When TiAl3-type Pd$_3$V ((001) plane strained biaxially by +1%) is calculated with HISS, the theoretical band gap is 0.00 eV. We ran r2SCAN meta-GGA on ordered Hf$_{0.5}$Ti$_{0.5}$Ni$_2$ (space group F$\bar{4}$3m) and found that its theoretical band gap is 0.00 eV. When PdNaCsO$_2$ (space group C2/m) is calculated with DFT-LDA, the theoretical band gap is 1.21 eV. We ran DSH on In$_6$Cd$_4$O$_{12}$Te (space group I$\bar{4}$3m) and found that its theoretical band gap is 3.05 eV. When ordered Cs$_{0.5}$K$_{0.5}$GaPb (space group P4mm) is calculated with HSE06 hybrid DFT (remark: doubtful: it relaxed to a cell whose proportions differ from the given one's by over 8%), the theoretical band gap is 0.00 eV. When ordered Hf$_{0.2}$Zr$_{0.8}$Se$_2$ (space group P$\bar{3}$m1) ([11$\bar{2}$0] axis strained by +3%, remaining dimensions unchanged) is calculated with TM, the theoretical band gap is 0.48 eV. When ordered NbS$_{0.75}$Se$_{1.25}$ (space group P3m1) is calculated with r2SCAN+D3(BJ), the theoretical band gap is 0.00 eV. We ran DFT (PBEsol) on SnSi2 (space group P3m1) (+3.6% biaxial strain in the (0001) plane, other dimensions held) and found that its theoretical band gap is 0.00 eV. We ran HISS on PdRuTi$_4$ (space group P4/mmm) ((001) plane strained biaxially by -2%) and found that its theoretical band gap is 0.00 eV. We ran r2SCAN-L on LiYPtSn (space group F-43m) and found that its theoretical band gap is 0.69 eV. When InAu$_2$ (space group Cmc2$_1$) is calculated with HISS (remark: doubtful: it relaxed to a cell whose proportions differ from the given one's by over 8%), the theoretical band gap is 0.00 eV. We ran DFT-LDA on AlNbHf$_2$C$_4$ (space group Pmmm) (using the Hf$_2$ZrAlC$_4$ cell parameters) and found that its theoretical band gap is 0.00 eV.